DFT results

PW91 predicts that C54-TiSi2(001) (6.3-Å-thick slab) (remark: doubtful: it includes the strain energy of another functional's geometry) has a surface energy of 1.80 J m-2.
PW91 gives orthorhombic NaBiS2(100) (Fdd2) (9.9-Å-thick slab) (remark: doubtful: it includes the strain energy of another functional's geometry) a surface energy of 0.49 J m-2.
SevenNet-l3i5 (machine-learned potential) predicts that the (11-20) surface of TiTaC2 (R-3m) (4.6 Å film) has a surface energy of 3.22 J m-2.
DFT-PBE gives hexagonal WN2(11-20) (P6_3/mmc) (8.7-Å-thick slab) (remark: doubtful: it includes the strain energy of another functional's geometry) a surface energy of 3.43 J m-2.
SevenNet-0 (machine-learned potential) predicts that cubic Al3Co(111) (Pm-3m) (6.5-Å-thick slab) has a surface energy of 0.63 J m-2.
DFT-PBE predicts that orthorhombic In2GaTe3(100) (Immm) (6.5-Å-thick slab) has a surface energy of 0.33 J m-2.
PBE+U predicts that the (100) surface of TiVO4 (P-421m) (6.9 Å film) (remark: doubtful: it includes the strain energy of another functional's geometry) has a surface energy of 0.93 J m-2.
DFT-PBEsol predicts that rhombohedral ordered SnS0.5Se0.5(11-20) (R-3m) (6.2-Å-thick slab) has a surface energy of 0.55 J m-2.
DFT-PBEsol predicts that orthorhombic ordered W0.5Mo0.5(100) (Cmmm) (9.4-Å-thick slab) has a surface energy of 3.97 J m-2.
PBE+D4 predicts that alpha-Bi2O3(010) (8.1-Å-thick slab) (remark: doubtful: it includes the strain energy of another functional's geometry) has a surface energy of 0.58 J m-2.
LDA (VWN) predicts that the (110) surface of AuIn2 (Fm-3m) (11.6 Å film) (remark: doubtful: it includes the strain energy of another functional's geometry) has a surface energy of 0.85 J m-2.
PET-MAD-S 1.6 (machine-learned potential) gives rhombohedral Cd2Zn3S4Se(11-20) (R3m) (5.9-Å-thick slab) a surface energy of 0.48 J m-2.